Relaxed structures from a DFT study of N on O's site near the interface of amorphous HfO2 on amorphous InGa3Zn2O8

They can include metastable forms and reference structures, such as a clean host or a free molecule. Learned potentials proposed many of the starting structures, and made any amorphous part.

A periodic cell (Ga60Hf80In20NO319Zn40, net moment 1 μB), relaxed in HSE06:
520
Lattice="11 11 0 -11 11 0 0 0 25.96" pbc="T T T"
O -4.753 8.414 0.015
O 6.257 8.408 0.019
Ga 0.856 4.85 0.159
Ga 0.859 15.861 0.171
O 0.63 1.345 0.396
O 0.642 12.35 0.396
Ga -9.203 9.384 0.572
Ga 1.796 9.37 0.562
O 4.506 5.753 0.733
O -6.709 10.993 0.664
O 4.285 10.99 0.664
O 4.497 16.758 0.737
O -0.729 5.852 0.925
O 0.453 8.125 0.856
O -7.576 8.468 0.92
O 3.426 8.462 0.908
O -0.728 16.864 0.937
O 0.463 19.129 0.861
Zn -6.232 12.897 0.983
Zn 4.77 12.891 0.993
In -1.244 2.44 1.107
In -1.236 13.44 1.106
O -3.274 9.963 1.283
O 7.723 9.969 1.292
O 1.818 5.519 1.643
O -3.826 5.853 1.698
Zn -3.697 11.849 1.682
Zn 7.298 11.851 1.694
O 1.817 16.533 1.657
O -3.816 16.86 1.706
Zn -3.931 7.973 1.771
Zn 7.074 7.977 1.783
In -1.209 9.796 1.82
In 9.793 9.807 1.836
O -9.948 10.391 1.97
O 1.054 10.384 1.956
Ga -6.508 9.781 2.095
Ga 4.491 9.775 2.092
Ga -9.594 12.301 2.143
Ga 1.412 12.294 2.145
O -4.78 13.625 2.142
O 6.224 13.624 2.138
Zn -5.301 15.583 2.072
Zn 5.694 15.581 2.07
Ga 0.507 6.778 2.247
O -7.848 13.037 2.17
O 3.159 13.031 2.189
Ga 0.507 17.795 2.265
O 0.588 3.035 2.392
O -2.003 7.776 2.35
O 0.598 14.03 2.397
O -1.988 18.797 2.362
Ga -2.115 5.629 2.527
In 3.462 6.762 2.451
O -1.644 11.853 2.468
O 9.351 11.855 2.482
O -2.08 14.739 2.546
Ga -2.102 16.627 2.532
In 3.458 17.77 2.464
O -2.087 3.739 2.551
Zn 2.606 3.848 2.693
Zn 2.611 14.85 2.694
O -5.792 8.083 2.865
O 5.21 8.078 2.862
O -5.21 11.05 2.963
O 5.772 11.051 2.974
O 1.723 7.848 3.13
O 1.716 18.872 3.156
O 4.214 4.907 3.362
O 4.219 15.908 3.367
O -0.411 5.808 3.535
O -7.648 10.197 3.486
O 3.344 10.165 3.483
O -0.401 16.801 3.541
Zn -3.436 13.884 3.602
Zn 7.552 13.885 3.61
Ga 1.511 9.65 3.73
Zn -6.915 12.037 3.69
Zn 4.046 12.01 3.71
Ga -9.477 9.678 3.753
Ga 0.133 4.076 3.877
Ga 0.153 15.072 3.886
O -0.7 9.63 3.964
O -0.682 20.64 3.994
O -9.832 11.781 4.093
O 1.176 11.754 4.088
O -2.812 6.043 4.301
O -2.8 17.059 4.299
Ga -4.237 10.646 4.445
In -1.947 7.95 4.492
Ga 6.735 10.647 4.462
In -0.906 11.783 4.498
In 10.079 11.789 4.521
In -1.954 18.968 4.503
O 1.868 4.269 4.564
O 1.887 15.268 4.564
Ga -5.543 7.875 4.707
Ga 5.436 7.872 4.712
O -3.899 8.882 4.672
O 7.086 8.884 4.678
O 3.464 6.878 4.883
O -2.961 11.951 4.934
O 8.012 11.952 4.946
O 3.452 17.881 4.88
O -0.774 2.97 5.032
O -0.754 13.96 5.033
O -4.35 14.571 5.096
O 6.607 14.559 5.095
Ga 3.445 5.03 5.152
O -7.285 13.089 5.196
Ga 3.45 16.042 5.159
O 3.682 12.962 5.283
Ga -3.784 5.187 5.554
O 1.601 9.279 5.58
Ga -3.763 16.204 5.556
O 1.648 20.324 5.625
O -5.109 6.427 5.707
O 5.905 6.436 5.713
O -5.126 11.241 5.939
O 5.85 11.224 5.968
In 1.902 12.254 6.024
In -9.069 12.389 5.965
Ga 2.749 8.004 6.122
Ga 2.764 19 6.133
Zn -5.893 13.934 6.159
Zn 5.064 13.908 6.171
O -6.416 8.669 6.321
O 4.56 8.679 6.332
O -1.284 7.903 6.453
O -1.269 18.905 6.456
O -0.244 0.335 6.566
O -0.198 11.32 6.559
Zn 0.009 9.314 6.688
Ga -3.552 12.095 6.748
Zn 0.005 20.346 6.683
Ga -0.589 3.416 6.799
O 4.074 4.535 6.832
Ga 7.421 12.092 6.759
Ga -0.557 14.399 6.8
O 4.067 15.53 6.837
Ga -6.254 10.368 7.064
Ga 4.723 10.364 7.104
O 1.037 2.699 7.302
O -3.073 5.186 7.279
O -0.485 5.162 7.282
N -8.04 10.994 7.279
O 1.044 13.637 7.322
O -0.46 16.144 7.284
O -3.053 16.189 7.282
Zn -5.345 7.213 7.412
Zn 5.645 7.217 7.415
O 3.012 10.996 7.382
O -1.93 2.339 7.581
Ga -1.892 6.615 7.619
O -4.677 13.31 7.567
O -1.914 13.325 7.572
O 6.304 13.313 7.575
Ga -1.88 17.617 7.621
O 2.038 7.416 7.707
O 2.047 18.416 7.715
O -2.701 10.76 7.78
O 8.27 10.767 7.801
O -3.604 7.644 8.224
O 7.392 7.644 8.225
Ga -1.096 11.644 8.193
Ga 9.879 11.65 8.196
Zn 0.913 5.887 8.27
Zn 0.921 16.888 8.278
O -5.231 10.387 8.574
O 5.753 10.383 8.606
In -3.331 3.604 8.683
O 0.401 9.797 8.664
In -3.316 14.6 8.677
O 0.376 20.784 8.67
Ga 4.198 4.654 8.764
Ga -3.565 9.413 8.843
Ga 4.2 15.665 8.773
O 4.535 6.648 8.892
O -6.462 6.657 8.891
Ga 7.426 9.407 8.855
Ga -8.836 10.32 8.874
Ga 2.191 10.333 8.898
Zn 1.748 2.651 9.016
Zn 1.771 13.65 9.027
O -7.246 13.854 9.131
O -0.813 6.894 9.214
Zn -5.515 12.508 9.172
Zn 5.461 12.525 9.185
O 3.764 13.872 9.157
O -0.814 17.884 9.215
Ga 2.839 7.38 9.444
Ga 2.841 18.385 9.456
O 2.358 5.451 9.591
O -7.577 9.173 9.609
O 3.441 9.168 9.581
O -4.999 15.624 9.553
O 6 15.636 9.565
O 2.368 16.457 9.6
O -9.059 11.77 9.95
Ga -0.287 8.682 10.012
O 1.948 11.772 9.971
O -1.099 11.987 10.026
O 9.889 11.988 10.029
Ga -0.295 19.674 10.018
O -2.064 9.32 10.119
O 8.93 9.313 10.128
O -3.826 13.048 10.091
O 7.162 13.056 10.1
In -4.69 6.64 10.193
In 6.311 6.629 10.19
O -2.146 4.158 10.446
O -2.143 15.151 10.443
O -4.589 8.834 10.47
O 6.41 8.822 10.479
O 1.329 7.818 10.6
O 1.318 18.807 10.605
Ga -1.455 5.863 10.68
Ga -6.158 9.872 10.678
Ga 4.849 9.876 10.671
Ga -1.456 16.857 10.682
O 1.112 3.139 10.758
O -6.182 11.691 10.756
O 4.817 11.695 10.775
O 1.12 14.143 10.766
Ga -2.691 11.934 11.01
Ga 8.297 11.936 11.013
Zn -10.526 11.44 11.121
Zn 0.477 11.44 11.13
O -2.865 6.856 11.164
In -7.693 12.986 11.185
In 3.309 12.993 11.207
O -2.867 17.847 11.168
Ga 1.835 4.798 11.399
Ga 1.839 15.803 11.406
Zn -3.755 14.47 11.567
Zn 7.243 14.476 11.572
O 3.528 4.008 11.68
O -0.033 5.318 11.691
Ga -3.06 8.809 11.668
Ga 7.937 8.805 11.674
O 3.528 15.013 11.702
O -0.034 16.315 11.695
O 0.086 9.593 11.847
O 0.087 20.596 11.849
O -5.914 6.665 11.877
O 5.088 6.654 11.873
In -0.719 3.141 12.038
In -0.714 14.14 12.041
O -3.311 10.687 12.203
O 7.68 10.687 12.206
O -6.472 9.371 12.397
O 4.51 9.357 12.382
Ga 4.719 5.039 12.528
Ga 1.135 8.027 12.489
O -2.626 13.096 12.498
O 8.369 13.097 12.501
Ga 4.724 16.049 12.535
Ga 1.13 19.029 12.492
O 0 1.287 12.814
O 2.105 6.313 12.818
O -0.001 12.284 12.819
O 2.103 17.313 12.822
O 2.824 11.949 12.929
O -8.178 11.951 12.915
O -4.785 15.095 12.978
O 6.221 15.107 12.986
Zn 5.688 8.047 13.185
Zn -5.303 8.052 13.194
O 1.28 3.718 13.336
O 1.274 14.714 13.346
O -0.406 7.401 13.408
O -3.399 8.245 13.358
O 7.593 8.242 13.361
O -0.41 18.401 13.409
Zn -0.606 10.41 13.466
Zn 10.395 10.416 13.464
Zn -7.553 10.222 13.625
Zn 3.453 10.216 13.624
O -1.289 4.193 13.816
O -1.294 15.194 13.816
Hf 0.253 5.516 13.871
Hf 0.251 16.516 13.873
Hf 1.575 1.94 14.098
O 2.107 8.608 14.054
Hf -3.579 11.792 14.088
Hf 7.42 11.795 14.09
Hf 1.571 12.935 14.106
O 2.107 19.61 14.053
O 4.296 5.232 14.372
O 4.298 16.236 14.379
Zn -2.076 7.469 14.524
Zn -2.08 18.465 14.522
Hf 3.18 6.919 14.706
O -2.067 10.675 14.725
O 8.933 10.678 14.723
O -5.261 13.013 14.721
O 5.737 13.017 14.723
Hf 3.18 17.921 14.709
O -6.075 7.928 14.972
O 4.923 7.928 14.968
Hf -5.268 15.004 15.049
O -10.462 10.783 15.059
O 0.536 10.782 15.062
Hf 5.733 15.008 15.055
O -4.867 10.605 15.272
O 6.13 10.608 15.271
O -2.519 13.122 15.335
O 8.482 13.125 15.337
O 1.661 5.676 15.365
O 1.661 16.678 15.366
O -7.7 10.574 15.525
O 3.302 10.571 15.524
O -7.958 13.434 15.497
O 3.038 13.434 15.503
O -3.674 5.042 15.605
O -0.919 5.937 15.618
O -3.675 16.04 15.598
O -0.922 16.937 15.618
O 0.417 2.183 15.757
Hf -1.864 4.08 15.813
O 0.414 13.179 15.766
Hf -1.866 15.078 15.811
Hf -1.052 11.838 16.105
Hf 9.952 11.841 16.103
Hf -6.39 11.969 16.116
Hf 4.606 11.972 16.116
O -3.035 7.888 16.153
Hf -9.423 9.448 16.155
Hf 1.578 9.447 16.154
O -3.039 18.887 16.152
Hf -4.831 8.845 16.429
Hf 6.167 8.847 16.426
O 2.712 7.67 16.598
O 2.713 18.673 16.599
O 0.001 8.099 16.715
O 0 19.098 16.713
O -5.588 14.941 17.038
O 5.41 14.942 17.044
Hf 1.834 2.977 17.15
O -0.041 4.104 17.06
Hf 0.679 6.188 17.079
O -0.043 15.105 17.059
Hf 0.677 17.189 17.078
Hf 1.831 13.976 17.155
O -0.898 10.374 17.501
O 10.107 10.373 17.494
O -5.508 7.172 17.558
O 5.489 7.172 17.553
O -5.047 12.196 17.614
O 5.946 12.195 17.616
O -2.552 4.263 17.728
Hf -1.864 8.481 17.746
O -2.554 15.266 17.724
Hf -1.865 19.483 17.742
Hf -4.151 5.6 17.816
Hf -4.152 16.604 17.81
O -1.465 1.824 17.88
O -6.06 9.698 17.911
O -3.515 9.674 17.906
O 4.942 9.695 17.915
O 7.486 9.678 17.901
O -8.843 10.079 17.896
O 2.158 10.082 17.893
O -1.468 12.828 17.88
O -7.497 12.863 17.884
O 3.497 12.863 17.889
O 2.175 4.818 18.008
O 2.173 15.819 18.009
Hf -7.311 8.067 18.436
Hf 3.687 8.066 18.436
O 1.061 1.762 18.554
O 1.053 12.762 18.56
O -2.758 6.83 18.686
O -2.758 17.835 18.682
Hf -5.721 13.823 18.805
Hf 5.274 13.821 18.808
Hf -0.937 3.636 18.908
O -0.242 5.75 18.917
Hf -0.941 14.641 18.906
O -0.243 16.755 18.915
O 1.663 7.502 18.991
O 1.664 18.505 18.992
Hf -4.591 10.924 19.211
Hf 6.404 10.921 19.211
Hf -0.922 11.415 19.248
Hf 10.074 11.406 19.247
Hf -8.321 11.487 19.312
Hf 2.674 11.486 19.316
O -4.909 15.741 19.431
O 6.098 15.732 19.44
O -0.865 8.417 19.549
O -0.864 19.426 19.545
O 3.836 6.429 19.662
O 3.836 17.427 19.662
O -4.085 13.085 19.803
O 6.91 13.08 19.804
Hf 1.78 5.611 19.918
Hf 1.779 16.615 19.918
O -6.369 11.924 19.982
O 4.625 11.923 19.985
O -7.729 9.406 20.09
O 3.268 9.405 20.089
O -2.635 10.797 20.107
O 8.36 10.794 20.107
O -10.22 10.776 20.174
O 0.779 10.77 20.171
O 0.741 3.882 20.322
O -2.126 4.511 20.29
O 0.735 14.889 20.322
O -2.131 15.518 20.283
O -1.112 2.062 20.445
Hf -1.541 6.496 20.45
O -6.805 14.432 20.436
O 4.191 14.433 20.439
Hf -1.541 17.501 20.447
Hf 0.964 8.758 20.51
O -1.12 13.07 20.451
Hf 0.966 19.762 20.508
O -4.86 9.742 20.918
O 6.137 9.744 20.923
O -8.624 12.583 21.129
O 2.364 12.589 21.132
Hf 4.733 5.319 21.18
Hf 4.728 16.32 21.185
O 0.408 6.781 21.272
O -2.942 7.683 21.327
Hf -3.414 14.271 21.279
Hf 7.572 14.275 21.275
O 0.407 17.788 21.271
O -2.945 18.686 21.323
Hf 0.574 2.265 21.52
Hf 0.565 13.28 21.528
O 2.658 5.591 21.744
O 2.654 16.595 21.744
Hf -2.902 9.628 21.795
Hf 8.094 9.629 21.799
Hf -6.625 9.05 21.868
Hf 4.372 9.048 21.867
O -0.732 9.464 21.929
O -0.739 20.465 21.929
O -4.379 4.919 21.991
O -5.722 7.182 22.006
O 5.281 7.181 22.006
Hf -6.785 13.003 22
Hf 4.205 13.004 22.002
O -4.372 15.916 21.985
O 2.282 8.435 22.139
O 2.281 19.439 22.139
O -1.88 5.73 22.51
O -6.75 10.964 22.532
O 4.238 10.964 22.531
O -4.777 13.154 22.511
O 6.214 13.156 22.513
O -1.876 16.73 22.499
O -2.311 2.797 22.902
O -2.303 13.807 22.913
O -6.766 14.968 22.899
O 4.225 14.969 22.902
Hf -3.778 17.689 22.95
Hf -3.782 6.693 22.953
O 0.487 3.447 23.119
Hf 1.631 6.767 23.07
O 0.484 14.463 23.125
Hf 1.629 17.773 23.071
O 0.429 0.925 23.234
O 0.425 11.935 23.239
O -3.87 8.737 23.45
O 7.142 8.73 23.46
O -2.335 10.745 23.478
O 8.66 10.748 23.482
Hf -0.34 10.148 23.731
Hf -0.349 21.148 23.732
Hf -1.321 4.332 23.821
Hf -1.326 15.353 23.836
O 0.35 8.21 23.976
O -6.75 8.924 24.018
O 4.257 8.925 24.016
O -7.829 12.708 24.019
O 3.167 12.711 24.024
O 0.348 19.216 23.98
O 3.092 6.358 24.41
Hf -3.898 13.229 24.409
Hf 7.096 13.227 24.409
O 3.089 17.36 24.409
O 0.293 5.788 24.489
O -5.228 5.979 24.47
O 5.778 5.978 24.467
O 0.297 16.797 24.5
Hf -7.066 10.862 24.565
Hf 3.927 10.861 24.564
Hf 1.275 2.162 24.672
O -4.908 11.326 24.71
O 6.087 11.326 24.709
Hf 1.273 13.176 24.673
O -2.567 17.706 24.75
Hf 4.134 4.49 24.775
O -2.586 6.735 24.757
Hf 4.134 15.492 24.779
O -2.98 3.991 24.978
O -9.068 10.323 24.98
O 1.928 10.31 24.97
O -2.983 14.991 24.988
Hf -3.507 9.932 25.12
Hf 7.491 9.936 25.128
Hf -0.816 7.361 25.38
Hf -6.393 7.462 25.368
Hf 4.616 7.462 25.361
O -5.58 14.023 25.405
O 5.418 14.023 25.409
Hf -0.813 18.368 25.39
O -0.336 3.492 25.517
O 2.32 3.821 25.455
O -1.398 9.428 25.478
O -0.333 14.504 25.526
O 2.322 14.829 25.469
O -1.403 20.428 25.485
Zn -3.777 5.526 25.79
Zn -3.778 16.529 25.797
O -2.775 12.365 25.896
O 8.219 12.363 25.898
